According to HSE06 on r²SCAN geometries, an O atom (bonded to 2 In and 1 Ga at 1.83 to 2.24 Å) in a-InGaZnO4 obtained at a quenching rate of 3 K ps⁻¹ (quenched structure 1, no defects) (remark: such values missed their lab check; a learned potential made the glass) has a quadrupole coupling C_Q of ¹⁷O of 5.27 MHz. At the PBEsol ΔSCF on r²SCAN+rVV10 geometries level, a surface Ti atom (bonded to 3 O, and to 2 Cl of the adsorbate; 1.0 Å above the adsorbate-free surface's top heavy atom) beside reacted Cl2 (split into 2 × Cl (on Ti)) on TiN(111), with a full layer of O in the places of the next N, and H on one O in three (coverage 1.08 per nm²) (remark: its lab check passed, but had no case like this; an idealized termination; its calibration, in a metal, may not carry over; other products may be lower) shows a core-level Ti 2p3/2 binding energy (from the Fermi level, calibrated to one measured line) of 455.89 eV. According to r²SCAN+rVV10, the reaction O-H* + Ru(cymene)(chd) → O-Ru(chd)(cymene·H)* (Ru(cymene)(chd) = (1,3-cyclohexadiene)(p-cymene)ruthenium) at a full inhibitor layer of bis(dimethylamino)dimethylsilane (bound by SiMe2(NMe2)2 + H* → SiC4H12N* + C2H7N; 2.1 per nm²), less one molecule per cell, on amorphous SiO2 surface bearing 4.1 OH groups per nm² (1.45 nm² periodic slab model) (remark: one patch of a glass that a learned potential made; the reference layer relaxed to a lower form; the slab has a lower form) has a reacting H-C distance at the transition state of 1.32 Å, a reacting Ru-O distance at the transition state of 3.76 Å, a reacting O-H distance at the transition state of 1.41 Å and a reacting Ru-C distance at the transition state of 2.43 Å. According to r²SCAN on r²SCAN+rVV10 geometries, a Cl atom (bonded to 3 Ir of the surface) of reacted BCl3 (split into BCl2 (on Ir) and Cl (on Ir)) on Ir(111) (clean surface) (at a coverage of 0.98/nm²) (remark: other products may be lower) has a Bader charge of Cl (ground state) of -0.36 e, a Bader charge of Cl (with the core hole, counting its charge) of 0.01 e and an adsorbate's gain of Bader electrons with the core hole (which overstates the charge transfer) of 0.67. According to scalar-relativistic LDA, an isolated system of one neutral argon atom and one neutral tungsten atom (lowest potential curve found, separated-atom asymptote set to zero) (remark: not checked against measurements) has an interaction energy (0.7 Å apart) of 580.6 eV, an interaction energy (0.8 Å apart) of 352.4 eV and an interaction energy (0.9 Å apart) of 217.7 eV. According to r²SCAN-D4//ωB97X-D3(BJ), the gas-phase dissociative electron attachment e⁻ + SbS → Sb + S⁻ (remark: not checked against measurements) has a thermochemical threshold energy at 0 K of 1.59 eV. At the PBEsol ΔSCF on r²SCAN+rVV10 geometries level, an S atom (in ClOS; bonded to O and Cl) of reacted SOCl2 (split into ClOS (on Si) and Cl (on Ge)) on Si0.5Ge0.5(100)-2×1 with 1 ML of H (one on every dimer atom) (at a coverage of 0.82/nm²) (remark: its lab check passed, but had no case like this; one random arrangement of the alloy; other products may be lower; less sure, as electrons probably drifted into a level that the hole pulls down) shows a core-level S 2p3/2 binding energy (from the vacuum level of the adsorbate-free surface, calibrated to one measured line) of 169.12 eV. At the B3LYP-D4/C-PCM level, the second intermediate in the aqueous cleavage of the Si-O bond of Si(OSiH3)3-OH (a cluster model of SiO2) by HF2⁻ with NH4⁺ (3 further explicit waters, etchant at 1 mol/L, its parts already together, associative path; at this point: adduct) shows a Si-O distance (bond to the leaving group) of 1.835 Å, a Si-F distance (new bond) of 1.736 Å and an angle between the new bond and the bond to the leaving group of 178 degrees. At the LAK level, cubic Laves phase Al2La (Fd-3m) (remark: not checked against measurements) shows a product ρλ of resistivity and mean free path (constant mean free path) of 16.8 ×10⁻¹⁶ Ω m². According to ωB97M-V//ωB97X-D3(BJ), the gas-phase dissociative ionization e⁻ + SiF2(OH) → SiF(OH) + F⁺ + 2 e⁻ (remark: not checked against measurements) has a thermochemical threshold energy at 0 K of 21.73 eV. At the B3LYP-D4/C-PCM level, the first intermediate in the aqueous cleavage of the Si-Sn bond of Si(OH)3-SnH3 (a cluster model of SiGeSn) by water (3 further explicit waters, in pure water, associative path; at this point: adduct) shows a Si-Sn distance (bond to the leaving group) of 2.764 Å. According to HSE06 on r²SCAN+rVV10 geometries, α-PbO2-type TiO2 with 1 Ga for Ti and 1 P for Ti in 8 formula units (lowest arrangement found, stress-free) (remark: the same calculation in r2SCAN+rVV10 missed its lab check; the α-PbO2-type cell is partly reconstructed; these methods wrongly put other TiO2 phases below rutile; the α-PbO2-type cell's phonons weren't tested) has an energy relative to the rutile phase of -25.0 meV per formula unit. At the ωB97M-V//r²SCAN+rVV10 level, the reaction Sb2(g) → Sb2* (adsorption of a growth species) on clean Si(001)-(2×1) surface with As as the topmost atomic layer (2.36 nm² simulation cell) (remark: not checked against measurements; includes a rearrangement of the surface; its electronic state is in doubt) shows an adsorption energy (negative if bound) of -2.58 eV. According to scalar-relativistic r²SCAN, an isolated pair of neutral Zn and Kr atoms (lowest electronic state found, the interaction energy over the bare nuclei's repulsion) (remark: not checked against measurements) has a screening function (3.25 Å apart) of 1.66e-05 and a screening function (3.5 Å apart) of 7.1e-06. According to DFT (r2SCAN), Ge-substituted Hf0.5Zr0.5O2 with the tetragonal P42/nmc structure and an Ge cation fraction of 6.25% (film constrained in plane to the (111) net of the polar phase, biaxially strained by +2%, own lowest-energy orientation, alloy modeled by one Hf15Zr15Ge2O64 SQS) (remark: not checked against measurements; the tetragonal cell is distorted, and is tetragonal only on average) has a mean optical permittivity of 4.79. According to ωB97M-V/SMD//B3LYP-D4, aqueous Si-Ge scission with HF2⁻ as the etching species (SiH2F-GeH3 cluster for SiGe) (explicit solvation by 3 further H2O, 1 mol dm⁻³ etchant, by an associative mechanism) (remark: this method missed its lab check; no saddle was found, so a constrained structure stands in for it) has a Gibbs energy of the first transition state relative to the separated reactants (Si-F forms, 25 °C) of 29.8 kJ/mol.